First-principles data

## a-SiO2 with a surface OH coverage of 4.1 per nm², reaction [C2H3O2]* + RuCp2 → C5H5* + [C2H3O2]Ru(C5H5) (RuCp2 = bis(cyclopentadienyl)ruthenium) at a full inhibitor layer of acetic acid (bound by AcOH + OH* → C2H3O2* + H2O; 3.4 per nm²), supercell area of 1.45 nm²
rev-vdW-DF2//r2SCAN+rVV10 results
remark: not checked against measurements; one patch of a glass that a learned potential made; the slab has a lower form
E(adsorbed products) − E(separated reactants): 1.20 eV

## isolated Y⁰–Hg⁰ atom pair, pair energy minus the sum of the isolated-atom energies, lowest state found
scalar-relativistic CCSD(T) results
remark: not checked against measurements; less sure, as one determinant describes the pair poorly
interatomic potential energy U(r) at r = 2.2 Å: 2.927 eV
interatomic potential energy U(r) at r = 2.6 Å: 0.476 eV